Simulation summary

According to r2SCAN-L, Ti₃Pt₅Ag₄ (Cm, #8) (remark: doubtful: it includes the strain energy of another functional's geometry) has a ΔEf of -0.29 eV/atom.
According to DFT (PBEsol), the point defect Hg_In (6-fold site) in Sr₂In (P31m, #157) (1/9 substitution) has a substitutional energy of -0.21 eV.
At the r2SCAN+D3(BJ)-ATM level, CaMgLa₂ (P4/mmm, #123) shows a ΔEf of -0.02 eV/atom.
According to optB88-vdW, La6Rh11PtGa3As9 (C222) has a mean density of states in a window of roughly ±0.4 eV centred on EF of 0.681 states/eV per atom.
At the HSE12 level, the (110) surface of LaY3In2 (Pmc21) (14.0 Å film) shows a WF of 3.52 eV.
According to HISS, the point defect N_O (site 8 of 9) in La₄Y₂O₉ (P1, #1) (1/18 substitution) (remark: doubtful) has a calculated widest band gap in the vicinity of the Fermi level of 3.024 eV.
According to BEEF-vdW, ScNb₂Si₂(100) surface (P4/mbm, #127) (6.9 Å thick) has a mean density of states in a window of roughly ±0.2 eV centred on EF of 1.032 states/eV per atom.
According to PBEsol+SOC, the point defect V_Ga⁰ (site 4 of 4) in Ga₂BP₃ (P3m1, #156) (48-atom host supercell) has a largest local spin magnetic moment μ_spin of 0.258 Bohr magnetons and a magnitude of the largest atomic orbital magnetic moment of 0.002 Bohr magnetons.
According to r2SCAN+D3(BJ)-ATM, NbW₂Mo₃(010) surface (Cmmm, #65) (4.7 Å thick) has a mean density of states in a window of roughly ±0.2 eV centred on EF of 1.950 states/eV per atom.
According to HISS, LaFeSi₃(100) surface (I4mm, #107) (4.1 Å thick) (remark: doubtful: it includes the strain energy of another functional's geometry) has a surface energy σ of 0.46 J m⁻².
At the HSE06+D3(BJ) level, a neutral S vacancy (site 4 of 4) in VMo2TaS8 (P-6m2) (36-atom cell) shows a mean density of states in a window of roughly ±0.4 eV centred on EF of 0.173 states/eV per atom, a spin polarisation of the electronic states near the Fermi level of -13.07 %, a total spin magnetic moment of the cell of 1.048 Bohr magnetons and a largest local spin magnetic moment μ_spin of 0.323 Bohr magnetons.
According to DFT (PBEsol), the (110) surface of ScCo (Pm-3m) (8.7 Å film) (remark: doubtful) has a magnetic moment of 0.10 μB/atom.
According to hybrid DFT (HSE06), Fe₂Pd₆Ag(100) surface (C2/m, #12) (8.1 Å thick) has a WF of 4.43 eV.
According to DFT (r2SCAN), Y₄SeS₇ (P1, #1) has a V/N of 23.4 A^3/atom.
At the vdW-DF3-opt1 level, the point defect Vac_Pt⁰ (site 2 of 5) in VPt₁₂Au₃ (P4/mmm, #123) (32-atom host supercell) shows a mean density of states in a window of roughly ±0.4 eV centred on EF of 1.139 states/eV per atom.
At the r2SCAN+rVV10 level, VNi₂Zn (P4/mmm, #123) shows a mean density of states in a window of roughly ±0.2 eV centred on EF of 0.608 states/eV per atom and a mean Fermi velocity ⟨vF⟩ of 3.996 10⁵ m/s.